First-principles data

| crystal | theory | result |
|---|---|---|
| PbS (100) (Fm-3m) with a LiO (10-10) (P63/mmc) overlayer | r²SCAN+rVV10 with HSE06 band edges | valence offset (film less substrate) -0.76 eV |
| HfZrO4 (101) (P-1) [baddeleyite (-101)] with a VFeSb (110) (F-43m) overlayer | r²SCAN+rVV10 with HSE06 band edges | valence offset (film less substrate) 3.33 eV; conduction offset (film less substrate) -0.60 eV |